Calculated properties

Rb2IBr8 [P-1]; r2SCAN+rVV10 shifted to the HSE06 gap; 589 nm refractive index 2.11
RbAgOsBr6 [C2]; r2SCAN+rVV10 shifted to the HSE06 gap; 589 nm refractive index 1.50; coefficient of direct absorption for 589 nm light 21 per μm
KIn2WF8 [C2/m]; r2SCAN+U shifted to the HSE06 gap; 589 nm refractive index 1.17; direct absorption onset at α = 1 μm⁻¹ 1.09 eV
C12H7FeNO3S3 [P21]; r2SCAN+rVV10 shifted to the HSE06 gap; 589 nm refractive index 1.43